DFT-PBEsol run on Hg2K (space group No. 74), Na_K, 1 out of 8 finished: density of states within about 0.4 eV of the Fermi level = 0.454 states/eV per atom
DFT-r2SCAN run on Y2CN3Br (space group No. 65) finished: calculated widest gap near the Fermi level = 2.183 eV, calculated gap between filled and empty levels = 2.183 eV
SevenNet-l3i5 (machine-learned potential) run on Zn2Li2PAs (space group No. 160), C_P, biaxial ε_∥ = +1.2% in (0001) ({111} in cubic indices), 1/4 substitution finished: substitution energy = 3.25 eV
r2SCAN+D3(BJ) run on LiAsSe2 (space group No. 9), (010) surface, 10.8 Å thick film finished: electron affinity = 4.38 eV
r2SCAN+D3(BJ)-ATM run on 2H-tin(IV) sulfide (space group No. 164), freestanding sheet, 3-layer finished: cleavage energy = 0.23 J/m2
PBE+D3(BJ) run on MoNb3S8 (space group No. 160), freestanding sheet, 1-layer slab finished: cleavage energy = 0.57 J/m2
DFT-PBEsol run on hcp cobalt metal, (0001) surface, 7.9 Å thick film finished: density of states within about 0.2 eV of the Fermi level = 0.814 states/eV per atom, spin polarisation near the Fermi level = -62.46 %, largest spin moment on one atom = 1.698 μB
PET-OMat-S (machine-learned potential) run on Ge2SiC (space group P3m1), (11-20) surface, 3.5 Å film finished: surface energy = 0.44 J/m2